Calculated properties

LDA predicts that VZrC2 (P4/mmm) has a lattice constant a of 3.121 Å and a lattice constant c of 4.355 Å.
PBEsol gives the (010) surface of Nb2TaC3 (Immm) (4.4 Å slab) a work function of 3.41 eV.
WC predicts that the (110) surface of TaHfSi (Fmmm) (8.9 Å slab) has a work function of 3.65 eV.
TPSS predicts that Sn(Nb) in Nb2O5 (niobia) (Pbam) (1 of 8 replaced) has a net spin moment of the cell of 1 μB and a largest spin moment on one atom of 0.527 μB.
PET-OMat-S+D3(BJ) (machine-learned potential) predicts that Cd2Y2Cs2Te5Se (Amm2) has a bulk modulus of 24 GPa.
PBEsol predicts that ZrHf2CN2 (P-3m1) has a density of states within about 0.4 eV of the Fermi level of 0.280 states/eV per atom.
PBE gives Ga5InAs6 (Cm) a lattice constant a of 7.148 Å, a lattice constant b of 12.38 Å, a lattice constant c of 7.149 Å, a density of 5.081 g/cm³, a mean distance to the nearest neighbour of 2.508 Å and a β of the conventional cell of 109.5 °.
LDA predicts that the (11-20) surface of ordered Hf0.75Zr0.25N (R-3m) (8.0 Å slab) has a calculated band gap of 0.00 eV.
PET-OMat-S (machine-learned potential) gives CuPt-ordered InAs0.5Sb0.5 a volume of 33.1 Å³/atom.
PBEsol predicts that the (11-20) surface of ordered Cd0.5Hg0.5S (P3m1) (8.3 Å slab) has a mean distance to the nearest neighbour of 2.478 Å, a distance between the film's outermost nuclei of 6.588 Å and a shortest distance between two atoms of 2.442 Å.
revPBE+D3(BJ) gives a 2D sheet of ordered InSe0.5S0.5 (Cm) (2-layer) (remark: doubtful) an ionization energy of 5.67 eV.
PET-OMat-S (machine-learned potential) gives W2CoIr3 (R-3m) (remark: not the ground state) a shear modulus (Hill average) of 162.9 GPa, a Young's modulus (Hill average) of 412.5 GPa, a highest zone-centre vibration of the computed cell of 363.9 cm⁻¹, a Poisson's ratio (Hill average) of 0.266, a longitudinal speed of sound in a polycrystal of 5.208 km/s and a transverse speed of sound in a polycrystal of 2.941 km/s.
rVV10 predicts that Al(Cd) (site 2 of 2) in CdTe (cadmium telluride) (C2) (biaxial ε∥ = -1.5% on (10-10), doping level 1/12) has a calculated gap between filled and empty levels of 0.000 eV.
HSE06@PBE gives Nb2LiNaO6 (R3) a calculated widest gap near the Fermi level of 6.036 eV and a calculated gap between filled and empty levels of 6.036 eV.
HSE06 gives P(S) in a sheet of MoS2 (molybdenum(IV) sulfide) (P doping level: 7.14%) (remark: doubtful) an electron affinity of 5.74 eV.
r2SCAN gives neutral V(Sr) in Mg2Sr (P63/mmc) (36-atom simulation cell) a density of states within about 0.4 eV of the Fermi level of 0.657 states/eV per atom.
PBE gives the (110) surface of tetragonal zircon bismuth orthovanadate (I41/amd) (10.5 Å slab) an ionization energy of 7.64 eV.
PBE predicts that the (11-20) surface of ordered Mg0.2Cd0.8Se (R3m) (4.4 Å slab) has a surface energy of 0.24 J/m2.
PBE0@PBE predicts that the (11-20) surface of LaYO3 (lanthanum yttrium oxide) (P3m1) (3.8 Å slab) has an ionization energy of 5.94 eV.
PBE+D3(BJ) gives Br(Se) in β-gallium(II) selenide (biaxial ε∥ = +2.4% on (0001), doping level 1/16) (remark: doubtful) a substitution energy of 0.62 eV.
HSE06 predicts that a 2D sheet of SnTiHf2S8 (P2/m) (2-layer) has an electron affinity of 5.66 eV.
PBEsol predicts that AuPdTi2 (Pmm2) has an energy of formation of -0.50 eV/atom.
r2SCAN predicts that In3Al2GaN6 (Cm) (remark: doubtful: it includes the strain energy of another functional's geometry) has an energy of mixing from InGaN2 and InAlN2 in the Cm structure of -5.458 meV/atom.
PW91 predicts that the (11-20) surface of GaInPAs (P3m1) (8.1 Å slab) has an ionization energy of 5.23 eV.